Calculated properties

Within DFT-r2SCAN, Mg2Cu2In (space group C2/m) is found to have a copper 3d occupation number per atom of 9.8, a Cu 3d-band center vs. E_F (occupied states) of -3.30 eV, an indium 5s occupation number per atom of 1.5, an In 5s-band center vs. E_F (occupied states) of -6.08 eV, an indium 5p occupation number per atom of 3.4 and an In 5p-band center vs. E_F (occupied states) of -2.98 eV. Fr2SnBi2 (space group Ibam) was studied in r2SCAN+rVV10, where its tin 5s occupation number per atom equals 1.4, its normalized first moment of the occupied Sn 5s projected density of states about the VBM equals -7.31 eV, its tin 5p occupation number per atom equals 2.5, its bismuth 6s occupation number per atom equals 1.8, its normalized first moment of the occupied Bi 6s projected density of states about the VBM equals -10.36 eV and its bismuth 6p occupation number per atom equals 3.9. Within DFT-r2SCAN, Sr2RhPd3As4 (space group P-4m2) is found to have an arsenic 4p occupation number per atom of 3.8 and an As 4p-band center vs. E_F (occupied states) of -3.74 eV. BaAg2SbAs (space group P4/nmm) was studied in r2SCAN+rVV10, where its antimony 5p occupation number per atom equals 4.3, its Sb 5p-band center vs. E_F (occupied states) equals -2.36 eV, its arsenic 4s occupation number per atom equals 1.8, its As 4s-band center vs. E_F (occupied states) equals -10.75 eV, its arsenic 4p occupation number per atom equals 4.0 and its As 4p-band center vs. E_F (occupied states) equals -2.85 eV. YCo2Zn4 (space group I4/mmm) was studied in DFT-r2SCAN, where its yttrium 4d occupation number per atom equals 3.0, its Y 4d-band center vs. E_F (occupied states) equals -2.61 eV, its cobalt 3d occupation number per atom equals 7.9, its Co 3d-band center vs. E_F (occupied states) equals -2.27 eV, its zinc 3d occupation number per atom equals 9.9 and its Zn 3d-band center vs. E_F (occupied states) equals -7.49 eV. Hf3Zr3NiSn2 (space group P-62m) was studied in DFT-r2SCAN, where its tin 5s occupation number per atom equals 1.3, its Sn 5s-band center vs. E_F (occupied states) equals -7.87 eV, its tin 5p occupation number per atom equals 3.0 and its Sn 5p-band center vs. E_F (occupied states) equals -2.68 eV. Rh5Ga4Al (space group P4/mmm) was studied in DFT-r2SCAN, where its rhodium 4d occupation number per atom equals 8.4, its Rh 4d-band center vs. E_F (occupied states) equals -3.36 eV, its gallium 4s occupation number per atom equals 1.0, its Ga 4s-band center vs. E_F (occupied states) equals -8.37 eV, its gallium 4p occupation number per atom equals 2.0 and its Ga 4p-band center vs. E_F (occupied states) equals -5.01 eV. Within r2SCAN+rVV10, NaBa3TaS6 (space group R-3c) is found to have a barium 5p occupation number per atom of 6.0, a normalized first moment of the occupied Ba 5p projected density of states about the VBM of -11.86 eV, a tantalum 5d occupation number per atom of 3.5, a sulfur 3p occupation number per atom of 5.1 and a normalized first moment of the occupied S 3p projected density of states about the VBM of -1.70 eV. Within DFT-r2SCAN, CaGd4ON4 (space group I4/m) is found to have a nitrogen 2p occupation number per atom of 4.2 and a normalized first moment of the occupied N 2p projected density of states about the VBM of -1.94 eV. CsBiO3 (space group R-3) was studied in DFT-r2SCAN, where its oxygen 2p occupation number per atom equals 5.0 and its normalized first moment of the occupied O 2p projected density of states about the VBM equals -1.25 eV. Within DFT-r2SCAN, RbK2LiPb4 (space group Cmcm) is found to have a lead 6p occupation number per atom of 2.9 and a normalized first moment of the occupied Pb 6p projected density of states about the VBM of -1.70 eV. LaRh2B2 (space group Fddd) was studied in DFT-r2SCAN, where its lanthanum 5d occupation number per atom equals 1.9, its La 5d-band center vs. E_F (occupied states) equals -3.14 eV, its lanthanum 4f occupation number per atom equals 0.2, its La 4f-band center vs. E_F (occupied states) equals -2.45 eV, its rhodium 4d occupation number per atom equals 8.1 and its Rh 4d-band center vs. E_F (occupied states) equals -3.79 eV. Within DFT-r2SCAN, Ba3TiSn2O9 (space group P-3m1) is found to have a barium 5p occupation number per atom of 5.9, a normalized first moment of the occupied Ba 5p projected density of states about the VBM of -10.18 eV, a titanium 3d occupation number per atom of 2.0, a normalized first moment of the occupied Ti 3d projected density of states about the VBM of -2.81 eV, a tin 5s occupation number per atom of 0.6 and a normalized first moment of the occupied Sn 5s projected density of states about the VBM of -6.57 eV. Within DFT-r2SCAN, Fr2NiH4 (space group P4_2/mnm) is found to have a nickel 3d occupation number per atom of 8.9, a normalized first moment of the occupied Ni 3d projected density of states about the VBM of -0.69 eV, a hydrogen 1s occupation number per atom of 1.4 and a normalized first moment of the occupied H 1s projected density of states about the VBM of -2.91 eV. Within r2SCAN+U, TlCu(SeO4)(OH) (space group P2_1/m) is found to have a hydrogen 1s occupation number per atom of 0.3, a normalized first moment of the occupied H 1s projected density of states about the VBM of -6.04 eV, a selenium 4p occupation number per atom of 1.4, a normalized first moment of the occupied Se 4p projected density of states about the VBM of -5.66 eV, an oxygen 2p occupation number per atom of 4.9 and a normalized first moment of the occupied O 2p projected density of states about the VBM of -2.85 eV. Within r2SCAN+rVV10, Y4SiBr6 (space group Pbam) is found to have an yttrium 4d occupation number per atom of 1.8, an Y 4d-band center vs. E_F (occupied states) of -3.28 eV, a silicon 3p occupation number per atom of 3.2, a Si 3p-band center vs. E_F (occupied states) of -2.23 eV, a bromine 4p occupation number per atom of 5.4 and a Br 4p-band center vs. E_F (occupied states) of -5.22 eV.